PBEsol run on La3Sn4Bi [I4/mcm], neutral Bi vacancy (V_Bi), 32-atom supercell finished: mean density of states in a window of roughly ±0.4 eV centred on E_F = 0.611 states/eV per atom
r²SCAN run on CaPd2Sb [Pnma] finished: mean density of states in a window of roughly ±0.4 eV centred on E_F = 0.303 states/eV per atom
PBEsol run on TaCo7 [Fm-3m], neutral Co-on-Ta antisite, 32-atom cell finished: mean density of states in a window of roughly ±0.4 eV centred on E_F = 1.184 states/eV per atom, degree of spin polarisation around E_F = -46.28 %, total magnetic moment per cell = 38.3 μ_B, largest atomic spin magnetic moment = 1.775 μ_B
SOGGA run on NiCu2Si [Fmmm] finished: mean density of states in a window of roughly ±0.4 eV centred on E_F = 0.369 states/eV per atom
HSEsol run on Sc3Te2S2 [P-1], S-site Se (Se_S), 1 of 10 replaced finished: mean density of states in a window of roughly ±0.4 eV centred on E_F = 0.258 states/eV per atom
r²SCAN run on PdAu [C2/m], neutral interstitial O (O_i), 36-atom supercell finished: mean density of states in a window of roughly ±0.4 eV centred on E_F = 0.710 states/eV per atom
HSEsol run on LaRu2GeP [I4mm], neutral La interstitial, 25-atom cell finished: mean density of states in a window of roughly ±0.4 eV centred on E_F = 0.264 states/eV per atom
r²SCAN run on HfMoN2 [Pnma] finished: mean density of states in a window of roughly ±0.4 eV centred on E_F = 0.253 states/eV per atom
HSE06 run on WNi6Ga [P4/mmm] finished: mean density of states in a window of roughly ±0.4 eV centred on E_F = 0.528 states/eV per atom
r2SCAN+SOC run on YRh4Si2 [P42/mnm], Si-site Ga (Ga_Si), 1 of 8 replaced finished: mean density of states in a window of roughly ±0.4 eV centred on E_F = 0.619 states/eV per atom
LDA run on In2Te [P-3m1] (remark: doubtful) finished: mean density of states in a window of roughly ±0.4 eV centred on E_F = 0.285 states/eV per atom
HISS run on Ag2Zn8Ga [C2/m] finished: mean density of states in a window of roughly ±0.4 eV centred on E_F = 0.234 states/eV per atom
PBEsol run on AuNiBi [F-43m], neutral Au on the Bi site (Au_Bi), 24-atom supercell finished: mean density of states in a window of roughly ±0.4 eV centred on E_F = 0.614 states/eV per atom
HSE06 run on VNiP [P-62m], neutral Ni vacancy (Vac_Ni), 27-atom supercell finished: mean density of states in a window of roughly ±0.4 eV centred on E_F = 0.505 states/eV per atom
HSE06 run on RhCo3 [P63/mmc], neutral Rh on the Co site (Rh_Co), 24-atom supercell (remark: doubtful: the cells may be in different spin or electronic states, so their differences needn't come from the stated change) finished: mean density of states in a window of roughly ±0.4 eV centred on E_F = 0.393 states/eV per atom, degree of spin polarisation around E_F = -40.27 %, total magnetic moment per cell = 41.09 μ_B, largest atomic spin magnetic moment = 2.255 μ_B
r2SCAN+rVV10 run on Pd5S2 [P-1], Mn substituting for Pd (10-fold site), 1 in 20 (remark: doubtful: the average over energy may be far from the value at the Fermi level itself, and can even change the other way) finished: mean density of states in a window of roughly ±0.4 eV centred on E_F = 0.527 states/eV per atom
PBEsol run on Co3Pd2CuSe8 [R3m], Pd-site Pt (Pt_Pd) (4-fold site), 1 of 4 replaced finished: mean density of states in a window of roughly ±0.4 eV centred on E_F = 0.472 states/eV per atom
optB86b-vdW run on In6Al7 [R-3m], neutral Al vacancy (V_Al) (12-fold site), 26-atom supercell finished: mean density of states in a window of roughly ±0.4 eV centred on E_F = 0.416 states/eV per atom
rVV10 run on W2TiMoTe8 [P1], neutral Te vacancy (site 3 of 4), 24-atom cell finished: mean density of states in a window of roughly ±0.4 eV centred on E_F = 0.585 states/eV per atom
r2SCAN-L run on B27-TiB, B-site Br (Br_B), 1 of 16 replaced finished: mean density of states in a window of roughly ±0.4 eV centred on E_F = 0.487 states/eV per atom
MS1 run on Ta4MoS3Se7 [Cm], S-site Cl (Cl_S) (site 1 of 3), 1 of 9 replaced (remark: doubtful: the cells may differ in a second way, such as a distortion that only some of them made, so their differences needn't come from the stated change) finished: mean density of states in a window of roughly ±0.4 eV centred on E_F = 0.498 states/eV per atom
LDA run on NbW3S4Se4 [P-6m2], neutral W on the Se site (W_Se) (site 2 of 2), 36-atom supercell finished: mean density of states in a window of roughly ±0.4 eV centred on E_F = 0.322 states/eV per atom
HSE06 run on MgNi4P2 [P42/mnm] finished: mean density of states in a window of roughly ±0.4 eV centred on E_F = 0.370 states/eV per atom
PBEsol run on Ta3NbCo2Si4 [C2] (remark: doubtful: it relaxed to a cell whose proportions differ from the given one's by over 8%) finished: mean density of states in a window of roughly ±0.4 eV centred on E_F = 0.580 states/eV per atom, G_VRH = 140.8 GPa, Hill Young's modulus E_H = 351.9 GPa, maximum zone-centre vibrational frequency of the computational cell = 500.4 1/cm, enthalpy of mixing ΔH_mix from the Immm end members Nb2CoSi2 and Ta2CoSi2 = -1.111 meV atom⁻¹, ν (Hill average) = 0.249